With GGA-PBEsol, we obtain for the Eu-Hg compound EuHg<sub>2</sub> (P6/mmm) a net magnetic moment of 2.32 μB/atom. With GGA-PBEsol, we obtain for Cu<sub>3</sub>PSe<sub>4</sub> (I-42m) a shear modulus (Hill average) of 28.33 GPa, a Young's modulus (Hill average) of 75.54 GPa, an elastic constant C11 of 100.4 GPa, an elastic constant C12 of 62.12 GPa, an elastic constant C13 of 64.71 GPa and an elastic constant C33 of 95.88 GPa. With WC, we obtain for BiAlO<sub>3</sub> (bismuth aluminum oxide) (R-3c) a volume of 10.8 Å³/atom. With PBEsol+DMFT, we obtain for the Nb-Au compound Nb<sub>4</sub>Au (Fmmm) a largest lasting moment of a d shell in the paramagnet of 0.090 μB, a largest instantaneous moment of a d shell of 1.748 μB and a mass enhancement of the quasiparticles of 1.103.